SrSiV2O8 (P-3), (10-10) surface, 13.8 Å film by DFT-PBEsol => specific surface energy 0.9 J m-2
(10-10) Ag3In6Sr2 surface (P-62m), 14.6 Å slab by DFT-HSE06 (remark: doubtful: it includes the strain energy of another functional's geometry) => specific surface energy 0.7 J m-2
(10-10) CdPb5S6 surface (P-3m1), 10.7 Å slab by HISS+SOC (remark: doubtful: it includes the strain energy of another functional's geometry) => specific surface energy 0.3 J m-2
Sc3PtGa2Al3 (P-62m), (10-10) surface, 11.5 Å film by DFT-r2SCAN => specific surface energy 1.7 J m-2